Computed values

GeSc2Te4 (100) surface (I-4m2, No. 119), film 8.9 angstroms in thickness
functional: HSE06 hybrid DFT
electron affinity (EA): 3.9 eV

HfSSe (P-3m1, No. 164), sheet, 2L
functional: DFT-LDA
electron affinity (EA): 5.4 eV

Hg2TeSe (P-4m2, No. 115)
functional: rSCAN
remark: doubtful: it includes the strain energy of another functional's geometry
enthalpy of mixing ΔH_mix from the F-43m end members HgTe and HgSe: 11.07 meV atom⁻¹

Al2In2AsSb3 (Cmm2, No. 35)
functional: HSE06 hybrid DFT
remark: doubtful: it includes the strain energy of another functional's geometry
enthalpy of mixing ΔH_mix from the P-43m end members Al4AsSb3 and In4AsSb3: 9.495 meV atom⁻¹